Calculations on P3121 AlPO4(0001) on P41212 SiO2(101) with r2SCAN+rVV10 yield a shortest nearest-neighbor distance across the interface of 1.66 angstrom and an interface dipole of -1.27 eV.

With r2SCAN+rVV10, we obtain for Ir(100) deposited on NaCl(100) a shortest nearest-neighbor distance across the interface of 2.65 angstrom and an interface dipole of 2.52 eV.

Calculations on P42/mnm RuO2(100) on Fm-3m CaO(100) with r2SCAN+rVV10 yield a shortest nearest-neighbor distance across the interface of 2.39 angstrom and an interface dipole of 1.49 eV.

With r2SCAN+rVV10, we obtain for P63/mmc La(0001) on Fm-3m Li3Sb(110) a shortest nearest-neighbor distance across the interface of 3.12 angstrom and an interface dipole of -0.183 eV.

With r2SCAN+rVV10, we obtain for Y<sub>3</sub>Ge<sub>4</sub>(001) deposited on AlN(11-20) a shortest nearest-neighbor distance across the interface of 1.95 angstrom and an interface dipole of 0.325 eV.

With r2SCAN+rVV10, we obtain for MoB<sub>2</sub>(10-14) deposited on LaRhO<sub>3</sub>(001) a shortest nearest-neighbor distance across the interface of 1.42 angstrom and an interface dipole of 0.720 eV.

Calculations on P63/mmc Sr(0001) on Fm-3m SrO(100) with r2SCAN+rVV10 yield a shortest nearest-neighbor distance across the interface of 2.59 angstrom and an interface dipole of 2.27 eV.

With r2SCAN+rVV10, we obtain for RuAl(110) deposited on BaZrO<sub>3</sub>(110), lattice match 2 a shortest nearest-neighbor distance across the interface of 1.87 angstrom and an interface dipole of 1.79 eV.

With r2SCAN+rVV10, we obtain for RhSi(100) deposited on In<sub>2</sub>O<sub>3</sub>(100) a shortest nearest-neighbor distance across the interface of 1.62 angstrom.

With r2SCAN+rVV10, we obtain for NbIr(101) deposited on MgO(100) a shortest nearest-neighbor distance across the interface of 2.20 angstrom and an interface dipole of 2.08 eV.

Calculations on WN(10-10) deposited on RbH(100) with r2SCAN+rVV10 yield a shortest nearest-neighbor distance across the interface of 3.13 angstrom and an interface dipole of 1.50 eV.

Calculations on AlB2-type YSi<sub>2</sub>(10-11) deposited on AlGaN<sub>2</sub>(010) [wurtzite (10-10)] with r2SCAN+rVV10 yield a shortest nearest-neighbor distance across the interface of 2.34 angstrom and an interface dipole of -0.345 eV.

Calculations on Ti(0001) deposited on 4H SiC(0001)A, lattice match 3 with r2SCAN+rVV10 yield a shortest nearest-neighbor distance across the interface of 2.09 angstrom and an interface dipole of -0.944 eV.

Calculations on Al(100) deposited on tetragonal GeO<sub>2</sub>(100) with r2SCAN+rVV10 yield a shortest nearest-neighbor distance across the interface of 1.72 angstrom and an interface dipole of -1.23 eV.

With r2SCAN+rVV10, we obtain for TiSb<sub>2</sub>(110) deposited on NaI(100), lattice match 2 a shortest nearest-neighbor distance across the interface of 3.55 angstrom and an interface dipole of 0.0363 eV.

With r2SCAN+rVV10, we obtain for IrO<sub>2</sub>(110) deposited on MgO(100) a shortest nearest-neighbor distance across the interface of 2.04 angstrom and an interface dipole of 1.92 eV.

Calculations on Ni<sub>3</sub>Se<sub>2</sub>(10-11) deposited on LiH(100) with r2SCAN+rVV10 yield a shortest nearest-neighbor distance across the interface of 1.59 angstrom and an interface dipole of 1.33 eV.

With r2SCAN+rVV10, we obtain for Pt(111) deposited on Li<sub>3</sub>Sb(111) a shortest nearest-neighbor distance across the interface of 2.36 angstrom and an interface dipole of 2.61 eV.

With r2SCAN+rVV10, we obtain for Ta<sub>2</sub>N(0001) deposited on LaBr<sub>3</sub>(10-10) a shortest nearest-neighbor distance across the interface of 2.44 angstrom and an interface dipole of 0.0912 eV.

Calculations on R32 Ni3Se2(10-11) on Pnma MoO3(100) with r2SCAN+rVV10 yield a shortest nearest-neighbor distance across the interface of 1.90 angstrom and an interface dipole of -1.97 eV.

With r2SCAN+rVV10, we obtain for P42/mnm RuO2(100) on Pnma MoO3(100) a shortest nearest-neighbor distance across the interface of 2.55 angstrom and an interface dipole of -0.836 eV.

Calculations on ZrSi(010) deposited on MgO(100) with r2SCAN+rVV10 yield a shortest nearest-neighbor distance across the interface of 2.12 angstrom and an interface dipole of 1.28 eV.

Calculations on Pm-3m NdCd(110) on P63mc AlN(11-20) with r2SCAN+rVV10 yield a shortest nearest-neighbor distance across the interface of 2.41 angstrom and an interface dipole of -0.236 eV.

Calculations on P6/mmm LaCu2(10-10) on Imma Zn2SnO4(010) [spinel (110)] with r2SCAN+rVV10 yield a shortest nearest-neighbor distance across the interface of 2.22 angstrom and an interface dipole of -1.31 eV.